First-principles data

[GGA-PBEsol] V at the Mo(110)/TiN(111) coincidence interface with Ti-terminated TiN, 1 solute per 0.98 nm², 14:13 surface unit cell match, twist angle 0.8°, TiN strain 0.2% and -2.7% (remark: the same calculation in r2SCAN missed its lab check; an idealized interface, with no sites tried inside the TiN): Rice-Wang ΔW_sep per solute, solute retained on the cleaved TiN surface (< 0 embrittling) = 1.68 eV
[DD-RSH-CAM] hafnium zirconate (space group P-1, No. 2), zirconium-site iron, chemically ordered alloy (remark: this method missed its lab check on levels): zero-phonon line (ZPL) for hole capture at q = -2 = 4.54 eV, reorganisation energy λ for hole capture by a centre of charge -2 = 1.09 eV, mean phonon energy E_ph for capture of a hole by the -2 charge state = 72 meV, S (Huang–Rhys, lower bound) for h⁺ capture at q = -2 = 15.3, classical NMP hole-capture barrier (initial charge state -2) = 2.72 eV, photoluminescence peak energy for radiative recombination of a valence-band hole with the defect in charge state -2 = 3.45 eV
[DFT-LDA] antiparallel bilayer of boron phosphide midway between Ab Ba and Ab Cb stacking, stacking listed bottom to top, anions in uppercase (remark: not checked against measurements): energy relative to Ab Ba stacking = -20.14 meV per unit cell, van der Waals gap (distance between facing atomic planes) = 3.739 angstrom
[DD-RSH-CAM] Al7BN8 (space group Cm, No. 8), interstitial tungsten, chemically ordered alloy (remark: this charge state isn't settled): nearest-neighbour W–B distance, charge state -2 = 1.88 angstrom, nearest-neighbour W–B distance, charge state -3 = 1.90 angstrom